DFT results

Task: estimate the r²SCAN ΔSCF on r²SCAN+rVV10 geometries result for a surface Zr atom (bonded to 6 O; 1.3 Å below the adsorbate-free surface's top heavy atom) beside intact adsorbed GaMe3 on monoclinic ZrO2(-111) hydroxylated to 4.5 bridged OH groups/nm² (surface concentration Γ = 0.75 nm⁻²) (remark: its lab check passed, but had no case like this; a bond of the surface opens; less sure, as electrons probably drifted into a level that the hole pulls down; less sure for a transition metal in a compound).
Answer: Zr 3d5/2 binding energy shift relative to the substrate peak 0.36 eV and screening component of the substrate-referenced zirconium 3d5/2 binding-energy shift 0.04 eV